Simulation summary

At the PBEsol level, rhombohedral Ga1 In1 Mg1 O4 (No. 160) (uniaxial strain ε = +0.5% along [0001]) shows a strain energy per atom of 0.122 meV atom⁻¹ and a σ (uniaxial, tension positive) of 0.853 GPa.

According to PET-OMat-S (machine-learned potential), PtPdTe2S2 (P2/m) has a lowest optical phonon frequency at Γ (imaginary shown as negative) of 81.40 cm⁻¹.

According to PBEsol, orthorhombic Al3 Pt5 (No. 55) ((001) plane strained biaxially by +1.2%) has a longest Pt–neighbour distance in the first coordination sphere of 3.299 Å and a lattice strain perpendicular to the (001) planes of -1.370 %.

According to LDA, Ag2TaAsO6 (R-3) has a mh* (harmonic average over directions) of 1.901 mₑ.